First-principles data

Within transition-state theory on HSE06-D3(BJ)//r2SCAN+rVV10, the reaction O-H* + Hf(NMe2)4 → O-Hf(NMe2)3* + HNMe2 (Hf(NMe2)4 = tetrakis(dimethylamido)hafnium) on HfO2(-111) (monoclinic, hydroxylated, terminal OH 2.3/nm², bridging OH 2.3/nm²) (1.31 nm² cell, gas at 10 Pa) (remark: r2SCAN+rVV10 missed its lab check on sticking probabilities) is found to have an Ea(from adsorbed state, 250 °C) in the Arrhenius rate law of 0.20 eV, a log10(k/s⁻¹) from the adsorbed state at 250 °C of 10.8, a common logarithm of the rate coefficient for the reverse process (per second) at 250 °C of 11.0 and a log10 of the fraction of impinging molecules that react at 250 °C of 0.0.
The reaction Hf(NMe2)4 → C8H23HfN4* + H* (by C-H scission; Hf(NMe2)4 = tetrakis(dimethylamido)hafnium) at a full inhibitor layer of 1,2-ethanedithiol (bound by ethanedithiol → C2H4* + 2 S* + H2; 2.0 per nm²), less one molecule per cell, on pristine W(110) (1.48 nm² cell, gas at 10 Pa) was studied in transition-state theory on optB88-vdW//r2SCAN+rVV10 (remark: not checked against measurements; with estimated vibrations), where its Ea(from adsorbed state, 250 °C) in the Arrhenius rate law equals 0.33 eV, its log10(k/s⁻¹) from the adsorbed state at 250 °C equals 10.0, its common logarithm of the rate coefficient for the reverse process (per second) at 250 °C equals 9.9 and its log10 of the fraction of impinging molecules that react at 250 °C equals 0.0.
The reaction MoOF3* + H2 → MoHOF2* + HF on amorphous SiO2 with an OH density of 4.1 per nm², holding the product of O-H* + MoOF4 → O-MoOF3* + HF (1.45 nm² cell, gas at 10 Pa) was studied in transition-state theory on r2SCAN+rVV10 (remark: not checked against measurements; one patch of a glass that a learned potential made; the slab has a lower form), where its Ea(from adsorbed state, 250 °C) in the Arrhenius rate law equals 1.69 eV, its lg(A/s⁻¹) for the forward reaction of the adsorbed reactant, T = 250 °C equals 9.6, its log10(k/s⁻¹) from the adsorbed state at 250 °C equals -6.6, its common logarithm of the rate coefficient for the reverse process (per second) at 250 °C equals 9.7 and its log10 of the fraction of impinging molecules that react at 250 °C equals -18.9.
The reaction N-H* + MoO2Cl2 → N-MoO2Cl* + HCl at a full inhibitor layer of acetic acid (bound by AcOH + NH2* → C2H3O2* + NH3; 4.3 per nm²) on a-Si3N4 with 4.3 NH2/nm² and 4.3 NH/nm² (1.16 nm² cell, gas at 10 Pa) was studied in transition-state theory on rev-vdW-DF2//r2SCAN+rVV10 (remark: not checked against measurements; its edge-sharing tetrahedra may be unusually reactive; one patch of a glass that a learned potential made; the slab has a lower form; with estimated vibrations), where its Ea(from adsorbed state, 400 °C) in the Arrhenius rate law equals 1.45 eV, its log10(k/s⁻¹) from the adsorbed state at 400 °C equals 2.4, its common logarithm of the rate coefficient for the reverse process (per second) at 400 °C equals 7.5, its EA (Arrhenius) for volatile product desorption at 400 °C equals 0.27 eV, its log10(k_des/s⁻¹) of the gaseous product at 400 °C equals 13.0 and its log10 of the fraction of impinging molecules that react at 400 °C equals -9.0.
Within transition-state theory on ωB97M-V//r2SCAN+rVV10, the reaction [CH3S]* + Mo(CO)6 → [CH3S]Mo(CO)5* + CO at a full inhibitor layer of methanethiol (bound by MeSH + OH* → CH3S* + H2O; 4.5 per nm²), less one molecule per cell, on a-Al2O3 slab with 7.2 surface OH per nm² (1.11 nm² cell, gas at 10 Pa) (remark: not checked against measurements; an unconfirmed saddle; one patch of a glass that a learned potential made; the slab has a lower form; with estimated vibrations) is found to have an Ea(from adsorbed state, 250 °C) in the Arrhenius rate law of 1.07 eV, a log10(k/s⁻¹) from the adsorbed state at 250 °C of 1.9, a common logarithm of the rate coefficient for the reverse process (per second) at 250 °C of 5.4 and a log10 of the fraction of impinging molecules that react at 250 °C of -8.0.
Within transition-state theory on optB88-vdW//r2SCAN+rVV10, the reaction Ti(NMe2)4 → C8H23N4Ti* + H* (by C-H scission; Ti(NMe2)4 = tetrakis(dimethylamido)titanium) at a full inhibitor layer of bis(dimethylamino)dimethylsilane (bound by SiMe2(NMe2)2 → SiC6H17N2* + ½ H2; 1.9 per nm²), less one molecule per cell, on bare Ru(0001) (1.57 nm² cell, gas at 10 Pa) (remark: not checked against measurements; with estimated vibrations) is found to have an Ea(from adsorbed state, 250 °C) in the Arrhenius rate law of 0.50 eV, a log10(k/s⁻¹) from the adsorbed state at 250 °C of 3.3, a common logarithm of the rate coefficient for the reverse process (per second) at 250 °C of 5.6 and a log10 of the fraction of impinging molecules that react at 250 °C of -3.8.